{"compound": "bare Co(0001)", "system": "tetrakis(dimethylamido)hafnium adsorbed on a full inhibitor layer of acetylacetone (enol) (bound by Hacac → C5H7O2* + ½ H2; 2.7 per nm²), less one molecule per cell,, 1.47 nm² cell, gas at 10 Pa", "method": "transition-state theory on optB88-vdW//r2SCAN+rVV10", "remark": "not checked against measurements; with estimated vibrations", "log10 θ_eq of the intact molecule at 250 °C, neglecting reactions": -12.4}
{"compound": "bare Ru(0001)", "system": "H2 adsorbed on a full inhibitor layer of acetylacetone (enol) (bound by Hacac → C5H7O2* + ½ H2; 2.5 per nm²), 1.57 nm² cell, gas at 10 Pa", "method": "transition-state theory on optB88-vdW//r2SCAN+rVV10", "remark": "r2SCAN+rVV10 missed its lab check on layers' densities and losses; the adsorbed molecule has a nearly broken bond", "log10 θ_eq of the intact molecule at 250 °C, neglecting reactions": -8.2}
{"compound": "SiOCH, modeled as methylated amorphous SiO2 with 2.8 Si-CH3 and 1.4 OH per nm²", "system": "H2 adsorbed on a full inhibitor layer of (diethylamino)trimethylsilane (bound by SiMe3(NEt2) + H* → SiC3H9* + C4H11N; 0.7 per nm²), 10 Pa gas pressure, 1.45 nm² cell", "method": "transition-state theory on HSE06-D3(BJ)//r2SCAN+rVV10", "remark": "r2SCAN+rVV10 missed its lab check on layers' densities and losses; one patch of a glass that a learned potential made; the slab may have a lower form", "log10 θ_eq of the intact molecule at 250 °C, neglecting reactions": -7.5}
{"compound": "amorphous Si3N4 with surface densities of 4.3 NH2 and 4.3 NH per nm²", "system": "bis(tert-butylimido)bis(dimethylamido)molybdenum adsorbed on a full inhibitor layer of butanal (bound by butanal → C4H8O*; 0.9 per nm²), 10 Pa gas pressure, 1.16 nm² cell", "method": "transition-state theory on r2SCAN+rVV10", "remark": "not checked against measurements; crowded by its periodic images; one patch of a glass that a learned potential made; the slab has a lower form; with estimated vibrations", "log10 θ_eq of the intact molecule at 250 °C, neglecting reactions": -4.8}
{"compound": "clean a-HfO2 surface", "system": "HfCl4 adsorbed, 10 Pa gas pressure, 1.19 nm² cell", "method": "transition-state theory on optB88-vdW//r2SCAN+rVV10", "remark": "not checked against measurements; one patch of a glass that a learned potential made; the adsorbed molecule has a nearly broken bond", "log10 θ_eq of the intact molecule at 250 °C, neglecting reactions": 0.0}
{"compound": "bare W(110)", "system": "tetrakis(ethylmethylamido)hafnium adsorbed on a full inhibitor layer of butanethiol (bound by BuSH → C4H9* + S* + ½ H2; 2.7 per nm²), less one molecule per cell,, 1.48 nm² cell, gas at 10 Pa", "method": "transition-state theory on r2SCAN+rVV10", "remark": "not checked against measurements; with estimated vibrations", "log10 θ_eq of the intact molecule at 250 °C, neglecting reactions": -5.3}
{"compound": "non-crystalline Al2O3 with 7.2 surface OH groups per square nanometer", "system": "Mo(CO)6 adsorbed on a full inhibitor layer of ethanol (bound by EtOH + OH* → C2H5O* + H2O; 5.4 per nm²), less one molecule per cell,, 10 Pa gas pressure, 1.11 nm² cell", "method": "transition-state theory on rev-vdW-DF2//r2SCAN+rVV10", "remark": "not checked against measurements; one patch of a glass that a learned potential made; the slab has a lower form; with estimated vibrations", "log10 θ_eq of the intact molecule at 250 °C, neglecting reactions": -7.9}
{"compound": "TiN(111) capped with a complete NH layer in place of the next N layer", "system": "MoCl5 adsorbed, 10 Pa gas pressure, 0.93 nm² cell", "method": "transition-state theory on optB88-vdW//r2SCAN+rVV10", "remark": "not checked against measurements; crowded by its periodic images; the adsorbed molecule is an ion", "log10 θ_eq of the intact molecule at 250 °C, neglecting reactions": 0.0}
{"compound": "clean (110) facet of Mo", "system": "Mo(CO)6 adsorbed on a full inhibitor layer of hexafluoroacetylacetone (enol) (bound by Hhfac → C5HO2F6* + ½ H2; 2.6 per nm²), 10 Pa gas pressure, 1.54 nm² cell", "method": "transition-state theory on optB88-vdW//r2SCAN+rVV10", "remark": "not checked against measurements; with estimated vibrations", "log10 θ_eq of the intact molecule at 250 °C, neglecting reactions": -8.0}
{"compound": "non-crystalline TiO2 with 4.1 surface OH groups per square nanometer", "system": "HfCl4 adsorbed on a full inhibitor layer of butylphosphonic acid (bound by BuPO3H2 + OH* → PC4H10O3* + H2O; 3.4 per nm²), 10 Pa gas pressure, 1.46 nm² cell", "method": "transition-state theory on r2SCAN+rVV10", "remark": "not checked against measurements; one patch of a glass that a learned potential made; with estimated vibrations", "log10 θ_eq of the intact molecule at 250 °C, neglecting reactions": 0.0}
{"compound": "clean (111) facet of Cu", "system": "HfCl4 adsorbed on a full inhibitor layer of pyrrole (bound by pyrrole → C4H4N* + ½ H2; 4.0 per nm²), less one molecule per cell,, 10 Pa gas pressure, 1.48 nm² cell", "method": "transition-state theory on rev-vdW-DF2//r2SCAN+rVV10", "remark": "not checked against measurements; the inhibitors move aside, over an unknown barrier; with estimated vibrations", "log10 θ_eq of the intact molecule at 250 °C, neglecting reactions": 0.0}